First-principles data

formula, system, theory, result
pre-reactive complex for the protonolysis reaction TaBr₅ + CH₃OH → Ta(CH₃O)Br₄ + HBr in the gas phase, singlet state, ωB97X-D3(BJ), r_H–Br (bond formed during the reaction) 2.57 Å; Mayer bond order of the H–Br bond formed in the reaction 0.02
reactant complex of the gas-phase protolysis MoO2Br2 + CH3CH(CH3)OH → MoO2(CH3CH(CH3)O)Br + HBr, singlet state, ωB97X-D3(BJ), r_H–Br (bond formed during the reaction) 2.64 Å; Mayer bond order of the H–Br bond formed in the reaction 0.00
gas-phase silylation TS for TaBr₅ + SiHCl₃ → Ta(SiCl₃)Br₄ + HBr, singlet-state reaction, ωB97X-D3(BJ), H-Br distance (forming bond) 1.51 Å; forming-bond H-Br Mayer BO 0.67
pre-reactive complex for the protonolysis reaction TiBr₄ + HCOOH → Ti(HCOO)Br₃ + HBr in the gas phase, singlet state, ωB97X-D3(BJ), r_H–Br (bond formed during the reaction) 2.23 Å; Mayer bond order of the H–Br bond formed in the reaction 0.14